According to SCAN, CaPbBi2As2O12 (C2) (remark: doubtful: it includes the strain energy of another functional's geometry) has an energy of mixing from CaBiAsO6 and PbBiAsO6 in the P312 structure of 4.906 meV/atom.